Calculated properties

Within r2SCAN with HSE06 band edges, Cu on Si's site in ZrSiO4 (space group I41/amd) (remark: such peaks were too low in GaN; this method missed its lab check on levels) is found to have an emission peak if radiative (electron capture at charge -1) of 2.48 eV. Within r2SCAN with HSE06 band edges + a polaron self-interaction correction, the point defect Ba_Zr in ordered Hf0.5Zr0.5O2 (space group P-1, triclinic) (atomically ordered alloy) (remark: a charge may not be stable; such peaks were too low in GaN) is found to have an emission peak if radiative (electron capture at charge -1) of 2.30 eV. The point defect Ag_i in fluorite calcium difluoride was studied in r2SCAN with HSE06 band edges (remark: a lower state may be missing; the guest may have taken a host atom's site; such peaks were too low in GaN), where its emission peak if radiative (hole capture at charge -1) equals 5.22 eV. Within r2SCAN+rVV10 with HSE06 band edges, the point defect Nb_Al in B3 aluminium antimonide (remark: such peaks were too low in GaN) is found to have an emission peak if radiative (hole capture at charge -1) of 0.74 eV. The point defect Ru_Si in silicon carbodiimide nitride (space group Aea2, orthorhombic) was studied in r2SCAN with HSE06 band edges (remark: such peaks were too low in GaN), where its emission peak if radiative (hole capture at charge -1) equals 1.92 eV. Within r2SCAN with HSE06 band edges, the point defect Cr_i in ordered Ga0.75Al0.25P (space group P-43m, cubic) (atomically ordered alloy) (remark: a lower state may be missing; a charge may not be stable; such peaks were too low in GaN) is found to have an emission peak if radiative (electron capture at charge +2) of 2.00 eV. Interstitial B in GaAl3P4 (space group P-43m) (an ordered alloy) was studied in r2SCAN with HSE06 band edges (remark: a lower state may be missing; a charge may not be stable; such peaks were too low in GaN), where its emission peak if radiative (hole capture at charge 0) equals 1.47 eV. The point defect Nb_Al in ordered AlSb0.75As0.25 (space group P-43m, cubic) (atomically ordered alloy) was studied in r2SCAN+rVV10 with HSE06 band edges (remark: such peaks were too low in GaN), where its emission peak if radiative (electron capture at charge +1) equals 1.01 eV.